Simulation summary

β-Ga2O3 [C2/m], C on O's site next to interstitial Li, charge 0, spin 1/2, on the O site with 4 Ga at a mean 2.01 Å, about C1 symmetry, nucleus: C with 4 Ga at 1.92 to 2.23 Å and 1 Li at 2.17 Å, part of the defect and with the most spin
functional: HSE
remark: this charge is never the stable one
¹³C Fermi contact term a: 44.5 MHz
b(¹³C) (where A∥ = a + 2b): 59.2 MHz
spin density integrated over the atom's Voronoi cell: 0.679 electrons
s-projected spin magnetization within the atom's PAW sphere: 0.018 electrons
l = 1 component of the spin population in the atom's PAW sphere: 0.332 electrons

amorphous In-Ga-Zn oxide (In:Ga:Zn = 5:1:6), Zn atom (with a share of the trapped electrons; neighbours O at 1.90, 1.94 and 2.04 Å; nearest metal In at 2.53 Å; 2.26 Å from the defect) at interstitial H (charge -1; as a hydroxyl; nearest metals Zn at 2.3 Å, Zn at 2.4 Å, Zn at 2.5 Å, In at 2.5 Å and Zn at 2.8 Å)
functional: LAK on r²SCAN geometries
remark: such values missed their lab check; a learned potential made the glass; it may ionize in a larger cell; metals trap two of the electrons, and in HSE06 such forms are almost never as stable as charge +1
nuclear quadrupole coupling constant C_Q of ⁶⁷Zn: 17.1 MHz
quadrupolar asymmetry: 0.46

reaction MoH2Cp2* → MoH2(Cp)* + (Cp)* on Si-terminated tetragonal MoSi2(112) precovered with 4.8 CH3 per nm², 1.65 nm² cell
functional: harmonic transition-state theory on RPBE//rev-vdW-DF2
remark: the surface itself rearranges; the layer rearranges into a higher form than its reference, and a lower one may exist; DFT didn't follow the whole path; may be too fast, as any rise to the separated fragments isn't counted
log10 of the reactive uptake coefficient at 300 °C, excluding site blocking by the layer: -45.7

gaseous IrCp(CO), name: carbonyl(cyclopentadienyl)iridium
functional: CCSD(T)//ωB97X-D3(BJ)
remark: not checked against measurements
first VDE of the corresponding monoanion: 1.90 eV

wurtzite ZnO, N replacing O neighboring S replacing O, in its lowest form at each charge
functional: DD-r²SCAN
remark: not checked against measurements
algebraically smallest eigenvalue of Pij, the elastic dipole tensor, in the 0 charge state (positive if the crystal expands): 10.1 eV
second-largest principal component of the elastic dipole tensor for charge state 0 (positive if the defect expands the lattice): 14.1 eV
largest principal value of the elastic dipole tensor in charge state 0 (positive for lattice expansion): 14.5 eV

amorphous Si3N4 surface terminated with 4.3 NH2 and 4.3 NH per nm², etch step (*N)3Si(NH2) + HF(g) → (*N)2SiF(NH2) + *NH (HF breaking the Si-N back bond, with a neighbouring group of the surface as the proton's relay), at the Si that starts bonded to N at 1.72, N at 1.75, N at 1.77 and N at 1.77 Å, whose 1.77 Å bond breaks, 1.16 nm² cell
functional: rev-vdW-DF2//r²SCAN+rVV10
remark: not checked against measurements; one patch of a glass that a learned potential made; one site of one small amorphous model; the surface is metastable, as it has a lower form
ΔE_ads prior to reaction (< 0 when bound): -0.97 eV
energy change on forming the product from the separated reactants at the most favourable site identified: -1.09 eV

amorphous indium gallium zinc oxide with an atomic ratio of In:Ga:Zn = 3:1:2, In atom (with a share of the trapped electrons; neighbours O at 2.14, 2.14, 2.23, 2.56 and 2.62 Å; nearest metal In at 3.05 Å; 1.74 Å from the defect) at an O vacancy with one H 2.0 Å away (charge -1; as H on metal; the missing O was bonded to 3 In; the metals nearest to the vacant site are In at 1.7 Å, In at 1.7 Å, In at 2.2 Å, Ga at 3.6 Å and Ga at 3.6 Å)
functional: r²SCAN
remark: a learned potential made the glass; metals trap two of the electrons, and in HSE06 such forms are almost never as stable as charge +1
sphere-projected s population difference for the same atom (defective minus defect-free): 0.11

interstitial H at the interfaces of Si3N4 on both polar surfaces of GaN, 4.7 Å into the amorphous Si3N4 from interface 2, the N face, (000-1), of GaN against Si3N4, bonded to 1 N at charge +1, bonded to 1 Si at charge -1
functional: HSE
remark: one site in one model; this method missed its lab check
+1/-1 CTL relative to the GaN VBM: 3.15 eV
conduction band minimum of GaN minus the (+1/-1) charge transition level: 0.06 eV
trap energy ET − EV for the +1/-1 transition, with respect to the a-Si3N4 valence band: 2.73 eV
E_CBM(a-Si3N4) − ε(+1/-1): 1.71 eV

Zr at the Σ5 symmetric tilt grain boundary on the (310) plane with [001] tilt axis in fcc Al, substituting for Al 3.0 Å from the boundary plane, one solute atom per 1.01 nm²
functional: r²SCAN
remark: this method missed its lab check; may depend on the cell's size
dopant or impurity segregation energy, bulk Al substitutional site as zero (negative if trapped): -0.05 eV

an adatom of Pt on free-standing monolayer 1T-HfSe2
functional: HSE
remark: depends on the cell's size; such values missed their lab check
(2+/+) thermodynamic transition level above the valence band edge: -0.30 eV
(2+/+) thermodynamic transition level below the conduction band edge: 1.67 eV
(+2/+1) transition level referenced to vacuum: -6.44 eV
(+/0) thermodynamic transition level above the valence band edge: -0.02 eV
(+/0) thermodynamic transition level below the conduction band edge: 1.38 eV
(+1/0) transition level referenced to vacuum: -6.15 eV

pristine AlN(10-10), band of the antisymmetric C-H stretch of CH3 bonded to N (mixed with the C-H stretch of CH3 bonded to N; the 2nd highest in wavenumber of 3 such; 7 modes per cell) at the reacting site after the step Hf(NMe2)4 → Hf(NMe2)3* + NMe2*, 0.9 nm² cell
functional: HSE06-D3(BJ)
remark: the product may have lower forms
mean internuclear distance r of the bonds taking part in the stretch: 1.097 Å

rupture of the Si–O bond of Si(OSiH3)3-OH (a molecular model of SiO2) by F⁻-assisted water attack in aqueous medium, 3 further explicit waters, etchant at 1 mol/L, associative path
functional: r²SCAN-D4/SMD//B3LYP-D4
remark: this method missed its lab check
G(reactant complex) − G(separated reactants) at 25 °C: 10.0 kJ mol⁻¹
G(TS1) − ΣG(isolated reactants) at 25 °C (Si–O bond formation and 2 H transfers): 58.2 kJ mol⁻¹
G(first intermediate, adduct) − G(separated reactants) at 25 °C: 48.7 kJ mol⁻¹
G_rel of the 2nd TS (2 H transfers, T = 25 °C, zero at isolated reactants): 53.9 kJ mol⁻¹
Gibbs energy ΔG of the 2nd intermediate (addition complex) relative to the infinitely separated reactants at 25 °C: 47.8 kJ mol⁻¹
TS3 free energy vs. free reactants (Si-O bond rupture, 25 °C): 50.5 kJ mol⁻¹

Cr at the Mo(110)/TaN(0001) coincidence interface with Ta-terminated WC-type TaN, substituting on the most open Mo site, one solute atom per 1.05 nm², matched at 15:14 surface cells, rotated by 0.4°, TaN strained by 1.4% and -0.7%
functional: r²SCAN
remark: not checked against measurements; an idealized interface, with no sites tried inside the TaN
dopant or impurity segregation energy, bulk Mo substitutional site as zero (negative if trapped): 0.03 eV

second transition state for cleavage of the Si–O bond in the SiO2 cluster model Si(OSiH3)F2-OSiH3 by OH⁻ in water, no further explicit waters, etchant at 1 mol/L, associative path; at this point: Si-O breaks and H transfer
functional: ωB97M-V/SMD//B3LYP-D4
Wiberg bond index (WBI) for the Si-O bond to the departing group: 0.11
IAO atomic charge at the Si centre: 2.03 e
leaving-oxygen IAO charge: -1.11 e

(101) surface of α-cristobalite SiO2 with a single-silanol density of 4.9 nm⁻², Mo atom (in C6H18MoN3; bonded to 3 N, and to O of the surface) of the adsorbed product of the step O-H* + Mo(NMe2)4 → O-Mo(NMe2)3* + HNMe2, coverage 0.61 per nm²
functional: r²SCAN on r²SCAN+rVV10 geometries
remark: the product may have lower forms
Bader charge on Mo in the ground state: 1.88 e
q_Bader(Mo) with the core hole (hole charge included): 1.71 e
core-hole-induced increase in the adsorbate's Bader electron count (overestimates CT): 0.21

one In atom replacing Al in the vicinity of the bixbyite-type In2O3(001)/amorphous Al2O3 interface, 5.7 Å into the amorphous Al2O3 from interface 1, at a site bonded to 6 O
functional: r²SCAN
remark: one site in one model; shallow levels aren't counted
lowest-energy charge state throughout the gap of In2O3 (bixbyite): 0.00 e

Si30B8O72 model of borosilicate glass with four B for every 15 Si, one H2O molecule, at one cell's lowest site, centred 2.06 Å from the nearest atom of the undisturbed glass, closest contact O to B 1.70 Å, at rest
functional: r²SCAN+rVV10
remark: the glass is a bond-switching model
overall charge on the molecule by Bader partitioning: 0.02 e
longest intramolecular bond length: 0.981 Å
Δr_max of the host atoms: 0.31 Å
strain energy of the glass network: 0.92 eV

clean Ir(111), ordered monolayer of the phosphonic acid C12H24F3O3P (R-PO(OH)2 → RPO3H* + ½ H2, R = 12,12,12-trifluorododecyl), 4.49 molecules per nm², 2 per cell
functional: rev-vdW-DF2
remark: not checked against measurements; a thicker slab probably binds a little more strongly
ΔE_rxn per molecule (vs uncoated surface + gas, negative if favourable): -2.24 eV
areal reaction energy ΔE/A (uncoated surface and gas as reference, ΔE < 0 favorable): -10.0 eV/nm²

ordered Hf0.5Zr0.5O2 [P-1, #2], Co replacing Hf, an ordered alloy
functional: r²SCAN with HSE06 band edges
remark: a lower state may be missing; a further charge may be stable; this method missed its lab check
highest stable defect charge state: 2 e

4H-SiC [P63mc], Cl on C's site next to Ti on Si's site, 4H polytype, charge -1, spin 1, on the quasi-cubic site of C and the quasi-cubic site of Si, about Cs symmetry, nucleus: Si with 3 C at 1.82 to 1.84 Å and 1 Cl at 2.22 Å, 3.8 Å from the atom with the most spin, mean of 2 alike
functional: PBEsol on HSE06 geometries
spin density integrated over the atom's Voronoi cell: 0.038 electrons

Be [P63/mmc, #194], in shear on (10-10) along [-12-10], other stresses relaxed
functional: r²SCAN
bond length d of the most stretched Be–Be pair at a shear strain of 0%: 2.263 Å
bond length d of the most stretched Be–Be pair at a shear strain of 1.4%: 2.277 Å
bond length d of the most stretched Be–Be pair at a shear strain of 3.5%: 2.301 Å
bond length d of the most stretched Be–Be pair at a shear strain of 7%: 2.345 Å
bond length d of the most stretched Be–Be pair at a shear strain of 10.5%: 2.393 Å
bond length d of the most stretched Be–Be pair at a shear strain of 12.2%: 2.419 Å

gaseous Co2(CO)8, name: dicobalt octacarbonyl
functional: ωB97M-V//ωB97X-D3(BJ)
remark: not checked against measurements; spin-contaminated
first VDE of the corresponding monoanion: 2.63 eV

P substituting for Si at the coincidence interface of tetragonal WSi2(110) with Si-terminated 3C-SiC(111), one solute atom per 0.71 nm², matched at 4:9 surface cells, rotated by 0.2°, SiC strained by -1.7% and -2.5%
functional: r²SCAN
remark: not checked against measurements; an idealized interface, with no sites tried inside the SiC
bulk-to-free-surface segregation energy of a substitutional solute, bulk WSi2 to WSi2 fracture surface (negative ⇒ segregation favoured): -0.65 eV

ferroelectric LiTaO3 [R3c], Pd on Ta's site
functional: DD-RSH-CAM
remark: less sure for a partly filled d or f shell; a charge may not be stable
(2+/+) thermodynamic transition level above the valence band edge: 2.05 eV
(2+/+) thermodynamic transition level below the conduction band edge: 4.49 eV
(+/0) thermodynamic transition level above the valence band edge: 2.20 eV
(+/0) thermodynamic transition level below the conduction band edge: 4.34 eV
(0/-) thermodynamic transition level above the valence band edge: 2.23 eV
(0/-) thermodynamic transition level below the conduction band edge: 4.31 eV

GaN [P63mc, #186], Ga-site Co at an a-type TED, Burgers vector 1/3⟨11-20⟩, line along [0001], glide plane (1-100), core structure: 5/7 ring, one defect per 10.4 Å of line
functional: r²SCAN
remark: this method missed its lab check in Si; an electronic state is unsure
dislocation binding energy for a Fermi level 1.14 eV above the valence band maximum, positive if attractive: 1.84 eV
dislocation binding energy for a Fermi level 1.99 eV above the valence band maximum, positive if attractive: 0.97 eV

acid hydrolysis of the In–P bond in the InP cluster model In(OH)2(H2O)-PH2 by aqueous H3O⁺, 3 further explicit waters, etchant at 1 mol/L, hydrolysis
functional: ωB97M-V/C-PCM//B3LYP-D4
remark: this method missed its lab check; includes the metal's uptake of water; the metal may hold too few waters
first-TS Gibbs energy measured from the separated reactants, 3 H transfers, 25 °C: 38.5 kJ mol⁻¹
ΔG(separated reactants → intermediate) at 25 °C (bond intact, no new groups on the metal other than aqua ligands): -28.4 kJ mol⁻¹
Gibbs free energy of the product complex relative to the separated reactants at 25 °C: -23.8 kJ mol⁻¹

*RhCl3 → *RhCl2 + *Cl on C2H5*-precovered Rh(111), 5.0 C2H5* nm⁻², 1.01 nm² cell
functional: harmonic transition-state theory on RPBE//rev-vdW-DF2
remark: no saddle, and the path may rise further; may be too fast, as any rise to the separated fragments isn't counted
log10 of the reactive uptake coefficient at 300 °C, excluding site blocking by the layer: 0.0

NiCl2* → NiCl* + Cl* on Al/Ni-terminated NiAl(110) with 3.2 preadsorbed CH3CH(CH2)CH3 per nm², 0.94 nm² cell
functional: harmonic transition-state theory on r²SCAN+rVV10//rev-vdW-DF2
remark: the same calculation in rev-vdW-DF2 missed its lab check on clean surfaces' barriers; it may split as it lands
log10 kf(200 °C) in s⁻¹: 9.8
log10 kf(300 °C) in s⁻¹: 10.4
log10 kf(400 °C) in s⁻¹: 10.8

hydroxylated (-111) facet of m-HfO2 bearing 2.3 terminal and 2.3 bridging OH groups plus 2.3 adsorbed H2O per nm², surface Hf atom (bonded to 6 O, and to N of the adsorbate; 1.9 Å below the adsorbate-free surface's top heavy atom) beside the adsorbed product of the step O-H* + Zr(NMe2)4 → O-Zr(NMe2)3* + HNMe2, coverage 0.76 per nm²
functional: r²SCAN on r²SCAN+rVV10 geometries
remark: the product may have lower forms
Bader charge on Hf in the ground state: 2.63 e
q_Bader(Hf) with the core hole (hole charge included): 2.74 e

amorphous In-Ga-Zn oxide (In:Ga:Zn = 2:2:1), O atom (of a hydroxyl; neighbours In at 2.32 Å (which has 6 O), In at 2.34 Å (5 O), In at 2.35 Å (6 O); H at 0.989 Å; 0.99 Å from the defect) at interstitial H (charge +1; as a hydroxyl; nearest metals In at 2.7 Å, Zn at 2.9 Å, In at 3.0 Å, Zn at 3.0 Å and In at 3.0 Å)
functional: HSE06 ΔSCF on r²SCAN geometries
remark: a learned potential made the glass; includes a lasting rearrangement of the glass; without the cell's charged background, about 0.2 eV higher per unit of positive charge
ΔEB(O 1s) with respect to the pristine-film O average: 0.31 eV

reaction Ru(C6H6)(chd)* → Ru(C6H6)* + chd* on Al-terminated RuAl(100) precovered with 22.3 Ru per nm², 1.61 nm² cell, chd: 1,3-cyclohexadiene
functional: rev-vdW-DF2
remark: this method missed its lab check on clean surfaces' barriers; the search may have missed a lower arrangement of the layer; no saddle, and the path may rise further
barrier along the proposed path, relative to the gas-phase reactant: -5.18 eV

Mo2C [Pbcn, #60], ζ-Fe2N-type structure, axes a < c < b, in shear on (010) along [001], other stresses relaxed
functional: r²SCAN
remark: past the first instability in r2SCAN
lowest q = 0 optic-mode frequency at shear strain γ = 21% (negative for an unstable mode): 2.54 THz